First-principles data

tetragonal LaCaSe2 in P4/mmm, tetragonal, (001) in-plane biaxial strain of +1.5% by PBEsol+SOC → density of states within about 0.2 eV of the Fermi level 0.363 states/eV per atom, mean Fermi velocity 6.672 10⁵ m/s, energy relative to the unstrained cell 6.100 meV/atom, mean in-plane stress, positive in tension 2.371 GPa
rhombohedral Y2MgTe4 in R-3m, rhombohedral by r2SCAN+D3(BJ) → density 5.282 g/cm³, mean distance to the nearest neighbour 2.968 Å, lattice constant a 4.311 Å, lattice constant c 41.75 Å, mean distance from the Y site to its 6 nearest neighbours 3.091 Å